When the reaction F* + HfCl4 → Cl* + HfFCl3 on amorphous SiO2 slab terminated by 4.1 F per nm² (1.45 nm² surface unit cell, gas-phase pressure of 10 Pa) is calculated with transition-state theory on HSE06-D3(BJ)//r2SCAN+rVV10 (remark: r2SCAN+rVV10 missed its lab check on sticking probabilities; an unconfirmed saddle; one patch of a glass that a learned potential made; the slab has a lower form; with estimated vibrations), the log₁₀ of the net reaction rate per surface site (s⁻¹) at 150 °C, side reactions ignored is -4.9, the log₁₀ of the net reaction rate per surface site (s⁻¹) at 250 °C, side reactions ignored is -4.0, the log₁₀ of the net reaction rate per surface site (s⁻¹) at 350 °C, side reactions ignored is -3.4 and the log₁₀ of the net reaction rate per surface site (s⁻¹) at 450 °C, side reactions ignored is -2.9.
When the reaction HfCp(OMe)3 → C8H13HfO3* + H* (by C-H scission; HfCp(OMe)3 = (cyclopentadienyl)trimethoxohafnium) at a full inhibitor layer of (dimethylamino)trimethylsilane (bound by SiMe3(NMe2) → SiC5H14N* + ½ H2; 2.0 per nm²) on clean (110) facet of W (1.48 nm² surface unit cell, gas-phase pressure of 10 Pa) is calculated with transition-state theory on optB88-vdW//r2SCAN+rVV10 (remark: not checked against measurements; assumes that the H is carried off; the inhibitors move aside, over an unknown barrier; with estimated vibrations), the log₁₀ of the net reaction rate per surface site (s⁻¹) at 150 °C, side reactions ignored is -7.5, the log₁₀ of the net reaction rate per surface site (s⁻¹) at 250 °C, side reactions ignored is -7.5 and the log₁₀ of the net reaction rate per surface site (s⁻¹) at 350 °C, side reactions ignored is -7.5.
We ran transition-state theory on ωB97M-V//r2SCAN+rVV10 on the reaction NH2* + aniline → NHPh* + NH3 on NH2/NH-terminated amorphous Si3N4 (4.3 NH2/nm², 4.3 NH/nm²) (1.16 nm² surface unit cell, gas-phase pressure of 10 Pa) (remark: r2SCAN+rVV10 missed its lab check on sticking probabilities; its edge-sharing tetrahedra may be unusually reactive; one patch of a glass that a learned potential made; the adsorbed and transition states count from slightly different forms of the surface; the slab has a lower form; with estimated vibrations) and found that its log₁₀ of the net reaction rate per surface site (s⁻¹) at 150 °C, side reactions ignored is -14.3, its log₁₀ of the net reaction rate per surface site (s⁻¹) at 250 °C, side reactions ignored is -11.8, its log₁₀ of the net reaction rate per surface site (s⁻¹) at 350 °C, side reactions ignored is -10.1 and its log₁₀ of the net reaction rate per surface site (s⁻¹) at 450 °C, side reactions ignored is -8.9.
When the reaction [C7H5O]* + Ru(tmm)(CO)3 → [C7H5O]Ru(tmm)(CO)2* + CO (Ru(tmm)(CO)3 = tricarbonyl(trimethylenemethane)ruthenium) at a full inhibitor layer of benzaldehyde (bound by benzaldehyde → C7H5O* + ½ H2; 2.5 per nm²) on clean (0001) facet of Ru (1.57 nm² surface unit cell, gas-phase pressure of 10 Pa) is calculated with transition-state theory on r2SCAN+rVV10 (remark: not checked against measurements; an unconfirmed saddle; with estimated vibrations), the log₁₀ of the net reaction rate per surface site (s⁻¹) at 150 °C, side reactions ignored is -13.3, the log₁₀ of the net reaction rate per surface site (s⁻¹) at 250 °C, side reactions ignored is -11.0 and the log₁₀ of the net reaction rate per surface site (s⁻¹) at 350 °C, side reactions ignored is -9.4.